When an As atom occupying a Te lattice site (site 1 of 4) in Cd10SSe5Te4 (P1) (1 in 8) is calculated with PBEsol+D3 (remark: doubtful: the moment doesn't fit the electron count, so bands are partly filled on this k-mesh), the net spin moment of the cell is 0.555 μB and the largest spin moment on one atom is 0.195 μB.